Computed values

GGA-PBEsol gives Ga$_{2}$AsTe (P6$_{3}$/mmc, hexagonal) a calculated E$_{gap}$ of 0.0 eV.

SevenNet-0+D3(BJ) (machine-learned potential) gives MgHg2Zn2Te5 (Imm2) a lowest q = 0 optical phonon frequency ν$_{opt}$ (minus sign if imaginary) of 11.30 cm-1.

PET-MAD-S 1.6 (machine-learned potential) gives Ca4ZnTe5 (R-3m) (remark: without LO-TO splitting) an ω$_{max}$(Γ) of 234 cm-1.

PET-OMat-S (machine-learned potential) gives PtCo$_{3}$B$_{2}$ (Fmm2, orthorhombic) a compression modulus of 251 GPa.

rev-vdW-DF2 gives SiSe (silicon monoselenide) (Fm$\bar{3}$m, cubic) a compression modulus of 62 GPa.

r²SCAN gives In2GaB2N5 (R3m) an electron effective mass of 0.19 m_e.

PBEsol+DMFT gives NaCrS$_{2}$ (sodium chromium disulfide) (P$\bar{3}$m1, trigonal) a largest persistent d-electron local moment in the paramagnet of 3.079 Bohr magnetons and a largest equal-time local magnetic moment of any d shell of 3.289 Bohr magnetons.

r²SCAN+rVV10 predicts that Sc3Cu4 (I4/mmm) (-1.6% biaxial strain in the (001) plane) has a DOS near E$_{F}$ (about ±0.2 eV) of 0.542 states/eV per atom, a near-E$_{F}$ spin polarization of 33.13 % and a maximum atom-resolved spin moment of 0.347 Bohr magnetons.

r²SCAN predicts that TiPtO$_{4}$ (Immm, orthorhombic) (remark: doubtful: it includes the strain energy of another functional's geometry) has a formation energy of -2.0 eV atom⁻¹.

r²SCAN predicts that BaLaTi$_{2}$O$_{6}$ (P4/mmm, tetragonal) (pressurized to 15 GPa) has a calculated E$_{gap}$ of 0.0 eV.

HSE predicts that MgTiAg4 (Cmmm) has a Debye temperature from elastic constants of 266.0 K.

HSE gives SrZnSi$_{2}$O$_{6}$ (R$\bar{3}$, rhombohedral) a calculated minimum direct energy gap of 5.737 eV.

OFR2 predicts that Fe2Ir5Ni2Si (P4/mmm) has a calculated E$_{gap}$ of 0.0 eV.

DD-r²SCANH predicts that Y$_{2}$C$_{3}$N$_{6}$ (C2/m, monoclinic) (+2.4% (001) biaxial strain, out-of-plane dimension fixed) has a calculated minimum direct energy gap of 4.565 eV.

PET-OMAD-S (machine-learned potential) predicts that SnGe12Si (R3m) (at 4 GPa) has a volume of 22 Å^3/atom.

rVV10 predicts that C$_{4}$F$_{6}$ (R$\bar{3}$m, rhombohedral) (pressurized to 4.5 GPa) has a volume of 11 Å^3/atom.

GGA-PBEsol predicts that Zr$_{2}$AuGa$_{3}$ (R$\bar{3}$m, rhombohedral) (+1.2% (11$\bar{2}$0) biaxial strain) has a volume of 17 Å^3/atom.

vdW-DF2 predicts that BeHg$_{3}$S$_{4}$ (P$\bar{4}$3m, cubic) has a compression modulus of 49 GPa.

HISS gives C$_{26}$H$_{17}$F$_{2}$NO$_{4}$ (P$\bar{1}$, triclinic) (pressurized to 4 GPa) a calculated E$_{gap}$ of 3.8 eV.

GGA-PBEsol predicts that Ce2GaAl4Si (Amm2) has a formation energy of -0.5 eV atom⁻¹.

HSE predicts that LiCrS$_{2}$ (P$\bar{3}$m1, trigonal) (remark: not the ground state) has a net spin moment of 0.8 μB/atom.

r²SCAN gives CdZn$_{7}$S$_{7}$Se (P3m1, trigonal) a formation energy of -0.9 eV atom⁻¹.

HSE12s gives LuHI$_{2}$ (P6$_{3}$/mmc, hexagonal) a calculated minimum direct energy gap of 4.079 eV and a hole effective mass m$_{h}$* harmonically averaged over directions of 1.175 m_e.

LDA gives wurtzite magnesium telluride an electron effective mass of 0.16 m_e.

HSE predicts that MgCu$_{2}$TiSe$_{4}$ (I$\bar{4}$, tetragonal) (remark: doubtful) has a hole effective mass m$_{h}$* harmonically averaged over directions of 1.068 m_e.

GGA-PBEsol gives Na$_{6}$Si$_{2}$O$_{7}$ (sodium pyrosilicate) (P2/c, monoclinic) (+2% (001) biaxial strain, out-of-plane dimension fixed) a calculated E$_{gap}$ of 3.1 eV.

LDA gives CoPtSi$_{4}$ (P4/mmm, tetragonal) a formation energy of -0.6 eV atom⁻¹.

LDA gives Sn3SiS4Se4 (P2/m) (+1.5% biaxial strain in the (100) plane) a calculated minimum direct energy gap of 0.855 eV.

GGA-PBEsol gives PdTi$_{2}$Te$_{4}$ (C2/m, monoclinic) a volume of 23 Å^3/atom.

HSE12s predicts that Ba$_{2}$PdAg$_{3}$Ga$_{4}$ (P$\bar{4}$m2, tetragonal) has a DOS near E$_{F}$ (about ±0.2 eV) of 0.503 states/eV per atom.

GGA-PBEsol predicts that C15 LaFe$_{2}$ (Fd$\bar{3}$m, cubic) has an elastic constant C$_{44}$ of 36.11 GPa, a maximum atom-resolved spin moment of 1.937 Bohr magnetons, a Voigt-Reuss-Hill Poisson ratio ν$_{VRH}$ of 0.346, a v$_{L}$ (polycrystal) of 4.017 km/s, a polycrystalline transverse sound velocity of 1.948 km/s and a Debye temperature from elastic constants of 257.9 K.

HSE predicts that Cd$_{3}$Hg$_{2}$ZnTe$_{6}$ (P3m1, trigonal) has a volume of 34 Å^3/atom.